When monoclinic ordered Si0.25Ge0.75 (Cm) is calculated with MS2 (remark: doubtful: it includes the strain energy of another functional's geometry), the energy of mixing from Si and Ge in the C2/m structure is 17.81 meV/atom.